Simulation summary

We ran DFT (r2SCAN) on substitutional Cr on the Ag site (site 2 of 2) in orthorhombic Ag3PSe4 (Pmn21, #31) (on 1 of 12 sublattice sites) and found that its substitution energy is 0.0 eV.